First-principles data

When F on O's site in a stack of amorphous Ta2O5 between TiN(001) electrodes with 5.2 more O per nm² (10.6 Å from the electrode's outer plane at interface 1, in the amorphous Ta2O5, at a site bonded to 2 Ta, 8.6×10¹³ per cm²) is calculated with HSE (remark: one site in one model; includes a wider rearrangement of the stack; not checked against measurements), the E_form (E_F = electrode Fermi level, μ referenced to molecular F2 and O2) is -0.42 eV.

We ran LAK on interstitial O in the stack W(110)/amorphous HfO2/W(110), with 6.2 additional O/nm² (8.5 Å from the electrode's outer plane at interface 1, in the amorphous HfO2, 8.8×10¹³ per cm²) (remark: one site in one model; includes a wider rearrangement of the stack; a lone defect's would differ; only one void was searched; not checked against measurements) and found that its formation energy at the Fermi energy of the electrode, using the O2 molecule as the chemical potential reference is -3.49 eV.

We ran HSE on O-for-N substitution in the TiN(001)/a-Al2O3/TiN(001) stack (excess O: 5.2 nm⁻²) (in the electrode's outer plane at interface 1, at a site bonded to 5 Ti, 8.6×10¹³ per cm²) (remark: one site in one model; not checked against measurements) and found that its E_form (E_F = electrode Fermi level, μ referenced to molecular O2 and N2) is -2.36 eV.

When F on O's site in a stack of amorphous HfO2 and amorphous SiO2 between TiN(001) electrodes with 1.7 more O per nm² (2.1 Å from the electrode's outer plane at interface 1 (with the amorphous HfO2), at a site bonded to 2 Hf + 1 Ti, 8.6×10¹³ per cm²) is calculated with r²SCAN (remark: one site in one model; not checked against measurements), the E_form (E_F = electrode Fermi level, μ referenced to molecular F2 and O2) is 0.37 eV.

When a V_O defect in the TiN(111)–m-HfO2(001)–TiN(111) sandwich (2.1 Å from the electrode's outer plane at interface 1, at a site bonded to 2 Hf + 1 Ti, 6.3×10¹³ per cm²) is calculated with LAK (remark: one site in one model; not checked against measurements), the formation energy at the Fermi energy of the electrode, using the O2 molecule as the chemical potential reference is 5.78 eV, the electrode scavenging energy for this O, substituting an interior N that is pushed to or towards the interface, negative if favorable is 5.90 eV, the E_scav(O), this site → pre-existing V_N in the electrode (negative = exothermic) is 1.08 eV and the segregation energy of this site's O to the nearer interface (negative = segregation favored) is 0.62 eV.

We ran r²SCAN on H on O's site in a stack of amorphous SiO2 between Ru(0001) electrodes with 1.1 more O per nm² (1.3 Å from the electrode's outer plane at interface 1, at a site bonded to 1 Ru + 1 Si, 10.5×10¹³ per cm²) (remark: one site in one model; the defect moves or rebonds away from this site; not checked against measurements) and found that its E_form (E_F = electrode Fermi level, μ referenced to molecular H2 and O2) is 2.96 eV.

We ran HSE on interstitial O in the stack W(110)/amorphous Al2O3/W(110), with 6.2 additional O/nm² (1.4 Å from the electrode's outer plane at interface 1, 8.8×10¹³ per cm²) (remark: one site in one model; not checked against measurements) and found that its formation energy at the Fermi energy of the electrode, using the O2 molecule as the chemical potential reference is -4.18 eV.

We ran HSE on V_O in Ru(0001)/a-Al2O3/Ru(0001) (7.1 Å from the electrode's outer plane at interface 1, in the amorphous Al2O3, at a site bonded to 3 Al, 10.5×10¹³ per cm²) (remark: one site in one model; includes a wider rearrangement of the stack; run without spin; not checked against measurements) and found that its formation energy at the Fermi energy of the electrode, using the O2 molecule as the chemical potential reference is 3.41 eV, its energy to transfer this site's O into an inner interstitial site of the electrode (negative if energetically favourable) is 4.50 eV and its segregation energy of this site's O to the nearer interface (negative = segregation favored) is 0.38 eV.